Simulation summary

Q: What does DD-r2SCAN give for a La-for-Zr substitution complexed with a F-for-O substitution in HfZrO4 (space group Pc) (an ordered alloy, in its lowest form at each charge) (remark: not checked against measurements)?
A: The minimum principal component of the elastic dipole tensor for q = 0 (positive = expansive) is 15.3 eV, the second-largest principal component of the elastic dipole tensor for charge state 0 (positive if the defect expands the lattice) is 16.3 eV and the largest principal value of the elastic dipole tensor in charge state 0 (positive for lattice expansion) is 24.0 eV.

Task: estimate the r2SCAN result for a S-for-C substitution complexed with an O-for-C substitution in 4H-SiC (space group P6_3mc) (in its lowest form at each charge) (remark: not checked against measurements).
Answer: minimum principal component of the elastic dipole tensor for q = 0 (positive = expansive) 8.4 eV, second-largest principal component of the elastic dipole tensor for charge state 0 (positive if the defect expands the lattice) 20.2 eV and largest principal value of the elastic dipole tensor in charge state 0 (positive for lattice expansion) 34.7 eV